Computed values

Q: What does DFT (r2SCAN) give for MgVRhIr in F-43m, No. 216?
A: The atomic volume is 14 A^3/atom.